{"formula": "KMgP", "sg": "P4/nmm, no. 129", "xc": "r²SCAN", "volume [Å³/atom]": 25}
{"formula": "cubic ZrOS", "xc": "r²SCAN", "electronic permittivity by r2SCAN": 7.05}
{"formula": "SiHCl", "sg": "Pnma, no. 62", "xc": "r2SCAN+rVV10", "volume [Å³/atom]": 21}
{"formula": "Ba2Sr3Zn7", "sg": "P-62m, no. 189", "xc": "r²SCAN", "share of sunlight that a flat surface absorbs [%]": 34, "plasmonic quality −ε1/ε2 at 633 nm": 1.29, "reflectance at 633 nm [%]": 74, "transmittance of daylight through a film 10 nm thick [%]": 46, "contrast of the reflectance between polarisations at 633 nm [points]": 11}
{"formula": "RbSn2Br5", "sg": "I4/mcm, no. 140", "xc": "r2SCAN+rVV10", "lowest optical vibration at Γ [cm⁻¹]": -11, "highest vibration at Γ, with the longitudinal shift [cm⁻¹]": 188}
{"formula": "Ag2BrCl", "sg": "R-3m", "xc": "HSE06 with spin-orbit coupling", "excess of the least direct gap over the band gap by HSE06 with spin-orbit coupling [eV]": 0.00, "narrowing of HSE06's band gap by spin-orbit coupling [eV]": 0.08}
{"formula": "SrCaPt", "sg": "Pnma, no. 62", "xc": "PBEsol", "density [g/cm³]": 6.53, "states at Fermi level [per eV per atom]": 0.29}
{"formula": "Tc4PH3", "sg": "R3m, no. 160", "xc": "r²SCAN", "magnetic moment [μB/atom]": 0.0}
{"formula": "Zn3Al2Te6", "sg": "R3", "xc": "strained cells' levels (r2SCAN, without spin-orbit coupling)", "electrons' deformation potential [eV]": 2.0}
{"formula": "NaAl5Ge", "sg": "Amm2, no. 38", "xc": "r2SCAN+rVV10", "spin polarisation of the current, negative for the minority spin [%]": 0.0, "root-mean-square Fermi velocity [10⁵ m/s]": 8.47, "lowest plasma frequency of any direction [eV]": 3.17, "resistivity times mean free path [10⁻¹⁶ Ω m²]": 15.1, "resistivity times mean free path, along the best axis [10⁻¹⁶ Ω m²]": 10.0, "resistivity times mean free path, along the worst axis [10⁻¹⁶ Ω m²]": 37.5}
{"formula": "LiBF4", "sg": "Cmcm, no. 63", "xc": "r²SCAN", "electronic permittivity": 1.84, "lowest optical vibration [cm⁻¹]": 107, "highest vibration at Γ, with the longitudinal shift [cm⁻¹]": 1209, "frequency of Li in step with its own copies [cm⁻¹]": 338}
{"formula": "TiCuAl2", "sg": "P4/mmm, no. 123", "xc": "r²SCAN", "volume [Å³/atom]": 14}
{"formula": "SrCa2Sb2", "sg": "P-3m1, no. 164", "xc": "r2SCAN+rVV10", "lowest optical vibration at Γ [cm⁻¹]": 76, "highest vibration at Γ, with the longitudinal shift [cm⁻¹]": 215, "mean frequency of the polar vibrations [cm⁻¹]": 119}
{"formula": "YAgO2", "sg": "R-3m, no. 166", "xc": "r²SCAN", "calculated band gap [eV]": 2.9}
{"formula": "Li2SrMgSb2", "sg": "P-3m1, no. 164", "xc": "r²SCAN", "static dielectric constant": 21}
{"formula": "PrNi2Si2", "sg": "I4/mmm", "case": "(112) surface, no spin", "xc": "r²SCAN", "surface energy [J/m2]": 1.6}